compound, symmetry, system, method, remark, net spin moment [μ_B/atom], expt.
CaLaFe2O6, Fm-3m, -, optB88-vdW, -, 0.62, -
perovskite InCrO3, -, -, hybrid DFT (HSE06), not the ground state, 0.60, -
Mo3Cr3Pb2, R32, -, DFT-PBEsol, doubtful, 0.30, -
InFe3O6, R3, (0001) plane strained biaxially by -2%, DFT-PBEsol, -, 0.50, -
cubic NiO, -, (001) plane strained biaxially by -1.5%, TPSS, not the ground state, 0.95, -
CaFeCoSb2, I-4m2, -, DFT-PBE, not the ground state, 0.36, -
CaMnB3O7, Cmme, -, PBE+U, -, 0.33, -
MnO2, P42nm, +1.5% biaxial strain in the (001) plane, DFT (r2SCAN), -, 0.00, -
TaRuNiCo, Pmmm, -, DFT (r2SCAN), -, 0.35, -
AlB2-type ErSi2, -, "ε_[0001] = +2%, uniaxial", DFT-PBEsol, -, 0.74, -
cubic perovskite KCrF3, -, -, DFT-PBE, -, 0.80, -
V2S3Se, P-6m2, "+3% biaxial strain in the (0001) plane, other dimensions held", PBE+D3(BJ), -, 0.28, -
Pt2RuNiSi4, Pm, -, DFT (r2SCAN), -, 0.05, -
CrTe2, -, "free-standing 2D crystal, uniaxially strained by +0.8% along a shortest lattice vector", DFT-PBE, -, 0.79, -
Ba2RuNbO6, P4/mmm, -, WC, -, 0.10, -
Pt4GeV, P-6m2, "under biaxial strain of +2.4% in the (0001) plane, other dimensions fixed", DFT (LDA), -, 0.21, -
Fe2Co3Ag3, P4mm, on the lattice of Fe2Co3Cu3, DFT-PBEsol, -, 1.17, -
Fe2PtNi, P2/m, "ε_[010] = +3%, uniaxial", DFT-PBE, -, 1.63, -
WVO4, Pmma, "ε_[100] = +0.5%, uniaxial", DFT-PBE, -, 0.22, -
MnFe2Pd4Ni5, Pmm2, +2% biaxial strain in the (001) plane, PW91, -, 1.19, -
NaFeSe2O8, C2/m, -, DFT (r2SCAN), -, 0.42, -
MnCoAsBr, P3m1, pressure: 4 GPa, AM05, -, 0.64, -
FeCo2Ni3, C2/m, pressure: 5 GPa, DFT-PBEsol, -, 1.31, -
MnFeNi6, P4/mmm, -, DFT (LDA), -, 1.15, -
La2Mn3Ir3Ge4, P2/m, -1.5% biaxial strain in the (001) plane, DFT-PBE, -, 0.57, -
MnFe2Co4Ni5, Pmmm, pressure: 4 GPa, DFT-PBEsol, -, 1.29, -
Ag2Mn3BiO8, R-3m, -, PBE+U, -, 0.71, -
FeInGaO4, R3m, -, DFT-PBE, not the ground state, 0.59, -
NiPt, R-3m, -, DFT-PBE, -, 0.51, "NiPt (disordered, Fm-3m): saturation moment per atom 0.25 μB (disordered, vibrating sample magnetometer)"
LaCoO3, Imma, -, DFT-PBE, -, 0.22, "LaCoO3 (phase not stated): saturation moment per atom 0.12 μB (10 K, tensile-strained epitaxial film on LSAT(110), magnetization curve)"
Mn2IrCoGe2, P-6m2, -, AM05, -, 1.02, -
Hf4VCN4, R3m, -, DFT-PBEsol, -, 0.00, -